[r2SCAN] PbBi2V2MoO12 [P-4, No. 81]: net magnetization = 0.00 Bohr magnetons per atom